{"compound": "tetragonal In4Pd17Se4", "space_group": "I4/m", "method": "r2SCAN", "electrons per atom (filled shells, Se 4p)": 4.3, "band centre from the Fermi level (filled shells, Se 4p) [eV]": -4.35}
{"compound": "trigonal Cu2F8Ta", "space_group": "P-3m1", "method": "r2SCAN+U", "states at the Fermi level [per eV per atom]": 0.14}
{"compound": "tetragonal AlY4", "space_group": "I4/m", "method": "r2SCAN", "plasma frequency [eV]": 1.94, "rms Fermi velocity [×10⁵ m/s]": 2.37, "resistivity times mean free path [×10⁻¹⁶ Ω m²]": 33.0, "lowest plasma frequency [eV]": 1.62, "highest plasma frequency [eV]": 2.46, "resistivity times mean free path along best axis [×10⁻¹⁶ Ω m²]": 21.1}
{"compound": "ScPtAlSi", "space_group": "C2/m", "method": "r2SCAN", "interband ε2 (3 eV)": 15, "interband ε2 (5 eV)": 9.8}